First-principles data

r²SCAN+rVV10//rev-vdW-DF2 run on loss of one F atom from adsorbed Hf(NH)F to the Hf/N-terminated HfN(100) surface, leaving Hf(NH)* and F* (remark: the same calculation in rev-vdW-DF2 missed its lab check) finished: activation energy (E_a) relative to the adsorbed reactant state = 1.53 eV
RPBE//rev-vdW-DF2 run on dissociation of adsorbed (CH3)2NNH2 to adsorbed N(CH3)2 and NH2 on the Mo(110) surface with CO preadsorbed at a coverage of 10.7 nm⁻², 1.12 nm² cell (remark: the reactant is unbound in this method, so this means little) finished: activation energy (E_a) relative to the adsorbed reactant state = 0.99 eV
optB88-vdW//rev-vdW-DF2 run on reaction HCl* → Cl* + H* on Al/Cu-terminated η2-CuAl(001) (axes b < c < a) (remark: the same calculation in rev-vdW-DF2 missed its lab check) finished: activation energy (E_a) relative to the adsorbed reactant state = 0.05 eV, transition-state energy relative to the gas-phase reactant = -0.30 eV
RPBE//rev-vdW-DF2 run on the reaction AlClF2* → AlF2* + Cl* on Al/Ru-terminated RuAl(110) finished: activation energy (E_a) relative to the adsorbed reactant state = 0.15 eV, transition-state energy relative to the gas-phase reactant = -1.02 eV
RPBE//rev-vdW-DF2 run on the reaction Ir(EtCp)(cod)* → Ir(EtCp)* + cod* on Ir(111) precovered with 3.7 CO per nm², 1.61 nm² cell, cod: 1,5-cyclooctadiene (remark: the barrier may be too high, as the path starts above the reactants' lowest state; a lower path, on which other bonds change too, may exist; DFT didn't follow the whole path; the reactant is unbound in this method, so this means little) finished: activation energy (E_a) relative to the adsorbed reactant state = 2.49 eV
optB88-vdW//rev-vdW-DF2 run on loss of one H atom from adsorbed CH3CH to the surface, forming CH3C* and H*, on Al-terminated Ni2Al3(10-11) (remark: the same calculation in rev-vdW-DF2 missed its lab check) finished: activation energy (E_a) relative to the adsorbed reactant state = 1.40 eV
optB88-vdW//rev-vdW-DF2 run on the reaction Ni(dmap)2* → Ni(dmap)* + dmap* on Al/Ni-terminated NiAl(110) precovered with 21.9 Ni per nm², 1.64 nm² cell, dmap: 1-dimethylamino-2-propoxide (remark: the same calculation in rev-vdW-DF2 missed its lab check on clean surfaces' barriers; the program warned about an electronic state; DFT didn't follow the whole path) finished: activation energy (E_a) relative to the adsorbed reactant state = 0.31 eV, transition-state energy relative to the gas-phase reactant = -2.72 eV
r²SCAN+rVV10//rev-vdW-DF2 run on the reaction SiF3I* → SiF2I* + F* on Co/Si-terminated CoSi2(110) (remark: the same calculation in rev-vdW-DF2 missed its lab check; the path may rise further; only an estimate, as no saddle converged) finished: activation energy (E_a) relative to the adsorbed reactant state = 0.27 eV, transition-state energy relative to the gas-phase reactant = -0.30 eV